Simulation summary

Crystal	Space group	Functional	Calculated Eg^dir − Eg (DD-RSH-CAM) [eV]
ZnIBr	P2221	DD-RSH-CAM with spin-orbit coupling	0.00
cubic BaZrO3	Pm-3m	DD-RSH-CAM with spin-orbit coupling	0.28
CdInAlTe4	I-4, #82	DD-RSH-CAM with spin-orbit coupling	0.03
RbHg2AsBr2	P-4m2, #115	DD-RSH-CAM with spin-orbit coupling	0.18